{"compound": "Co(0001) (clean surface)", "system": "tricarbonyl(trimethylenemethane)ruthenium adsorbed on a full inhibitor layer of ethanol (bound by EtOH → C2H5O* + ½ H2; 5.4 per nm²), less one molecule per cell,, in-plane cell area 1.47 nm²", "method": "r²SCAN+rVV10", "remark": "not checked against measurements; the reference layer relaxed to a lower form", "molecular adsorption energy (negative if bound) [eV]": -0.52}
{"compound": "TiN(100) (clean surface)", "system": "pentakis(dimethylamido)tantalum adsorbed, in-plane cell area 1.16 nm²", "method": "rev-vdW-DF2//r²SCAN+rVV10", "remark": "not checked against measurements; crowded by its periodic images", "molecular adsorption energy (negative if bound) [eV]": -1.46}
{"compound": "W(110) (clean surface)", "system": "SiH3(NSi2H6) adsorbed on a full inhibitor layer of (dimethylamino)trimethylsilane (bound by SiMe3(NMe2) → SiC5H14N* + ½ H2; 2.0 per nm²), less one molecule per cell,, in-plane cell area 1.48 nm²", "method": "rev-vdW-DF2//r²SCAN+rVV10", "remark": "not checked against measurements", "molecular adsorption energy (negative if bound) [eV]": -6.01}
{"compound": "a-Al2O3 (7.2 OH/nm²)", "system": "CF3COOH adsorbed, in-plane cell area 1.11 nm²", "method": "ωB97M-V//r²SCAN+rVV10", "remark": "not checked against measurements; one patch of a glass that a learned potential made; the slab has a lower form", "molecular adsorption energy (negative if bound) [eV]": -1.28}
{"compound": "amorphous Si3N4 with 4.3 NH2 and 4.3 NH per nm²", "system": "tetrakis(ethylmethylamido)hafnium adsorbed, 2.33 nm² cell", "method": "rev-vdW-DF2//r²SCAN+rVV10", "remark": "not checked against measurements; one patch of a glass that a learned potential made; the slab has a lower form", "molecular adsorption energy (negative if bound) [eV]": -0.99}
{"compound": "amorphous SiO2 with 4.1 OH per nm²", "system": "RuO4 adsorbed on a full inhibitor layer of butylphosphonic acid (bound by BuPO3H2 + OH* → PC4H10O3* + H2O; 3.4 per nm²), 1.45 nm² cell", "method": "r²SCAN+rVV10", "remark": "not checked against measurements; one patch of a glass that a learned potential made; the slab has a lower form", "molecular adsorption energy (negative if bound) [eV]": -0.72}
{"compound": "Cu(111) (clean surface)", "system": "tricarbonyl(trimethylenemethane)ruthenium adsorbed on a full inhibitor layer of benzenethiol (bound by PhSH → C6H5S* + ½ H2; 5.4 per nm²), less one molecule per cell,, in-plane cell area 1.48 nm²", "method": "rev-vdW-DF2//r²SCAN+rVV10", "remark": "not checked against measurements", "molecular adsorption energy (negative if bound) [eV]": -0.36}
{"compound": "bare Ru(0001)", "system": "bis(2,4-dimethylpentadienyl)ruthenium adsorbed, 1.01 nm² cell", "method": "optB88-vdW//r²SCAN+rVV10", "remark": "not checked against measurements; crowded by its periodic images; the adsorbed molecule has a nearly broken bond", "molecular adsorption energy (negative if bound) [eV]": -2.71}